Simulation summary

- clean Si(001)-2x1, one subsurface Sn just under the site, reaction PH3(g) → PH2* + H* (dissociative adsorption) at the two atoms of one dimer (bare Si and bare Si), 2.36 nm² cell: r2SCAN+rVV10 product-state bond length of the newly formed P–Si bond 2.27 angstrom, product-state bond length of the newly formed H–Si bond 1.49 angstrom